Simulation summary

compound; symmetry; system; theory; result
Sc3Ti4N8; R-3m; double counting: following, bands: r2scan, kelvin: 600, wavelength: 5000; r²SCAN+DMFT at 600 K with no U on the anions; "paramagnetic gap from the DMFT optics calculation 0.0 eV; reflectivity at 5000 nm (DMFT) 94 %; absorption coefficient at a wavelength of 5000 nm from dynamical mean-field theory 34.6 per μm; DMFT optical conductivity integrated up to 0.5 eV, normalized to the band-structure value 97 %; solar-weighted absorptance of a smooth, flat surface from dynamical mean-field theory 66 %; light transmittance τ_v (metal film, thickness 10 nm, DMFT) 55 %"
HgBe3Te4; C2; start: r²SCAN; G0W0@r²SCAN; "lowest direct r2SCAN+G0W0 bandgap 2.89 eV; energy difference between the lowest direct and fundamental quasiparticle gaps (G₀W₀, r²SCAN starting point) 0.06 eV"
Zn7InCrSn3ON11; Pmn2_1; -; DFT (r2SCAN); mean atomic volume 12.8 Å3/atom
HgGe5Si2SbAs; P3m1; -; DFT (r2SCAN); mean atomic volume 25.2 Å3/atom